Calculated properties

HSE06 predicts that a complex of a Ga vacancy and added H near the a-Al2O3/a-InGaZnO4 heterointerface (z = 2.2 Å into amorphous InGaZnO4, with z = 0 at interface 1) (remark: one site in one model; the passivant doesn't stay bonded at the defect; its depth differs with its charge) has a net spin moment of the cell at charge +1 of 1 μ_B, a nearest-neighbor distance of the H atom, to O, charge state +1 of 0.961 Å, an IAO atomic charge of H for the defect in charge state +1 of 0.39 e and a Hirshfeld spin on the main spin-bearing atom, O, q = +1 of 0.55 μ_B.
harmonic transition-state theory on rev-vdW-DF2 gives the reaction Ta((CH3)3CN)(N(CH3)2)(NH)* → Ta((CH3)3CN)(NH)* + N(CH3)2* on N-terminated ε-TaN(10-11) (remark: this method missed its lab check on barriers; the saddle has no imaginary mode on a rigid slab; the barrier may be too low, as DFT didn't follow the whole path) a log10(k1/s⁻¹), forward step, T = 200 °C of 0.4, a log10(k1/s⁻¹), forward step, T = 300 °C of 2.4, a log10(k1/s⁻¹), forward step, T = 400 °C of 3.9 and a log10 kb (s⁻¹ per site, unit coverages) at 300 °C of 5.3.
r2SCAN+rVV10 gives the band of the rock of NH2 bonded to Si (9 modes per cell) on β-Si3N4(0001) with NH2 and NH coverages of 6.0 and 6.0 nm⁻² (simulation cell of 1.5 nm²) (remark: such values missed their lab check in r2SCAN+rVV10) an intensity-weighted harmonic frequency ΣI_iω_i/ΣI_i of 872 cm^-1 and a harmonic frequency ω of the deuterated analog (D for H) of 687 cm^-1.
B2GP-PLYP-D3(BJ)//ωB97X-D3(BJ) predicts that dissociative ionization of gaseous BH3(PH3) into BH2(PH3) + H⁺ + 2 e⁻ by electron impact (remark: not checked against measurements) has an Eth (thermochemical, 0 K) of 17.41 eV.